Calculated properties

Pb3SnZr2O9 (Cmmm) | DFT-PBEsol | calculated smallest direct gap 2.535 eV
Sc2InN3 (I4/mmm), (001) biaxial strain, ε = -1% | revPBE | calculated smallest direct gap 0.606 eV